Simulation summary

| Formula | Symmetry | Functional | Remark | Energy of mixing ΔE_mix (reference states: HfSe2 and TiSe2, both in space group P-3m1) [meV atom⁻¹] |
|---|---|---|---|---|
| Hf3TiSe8 | P-3m1, no. 164 | DFT-LDA | doubtful: it includes the strain energy of another functional's geometry | 14.00 |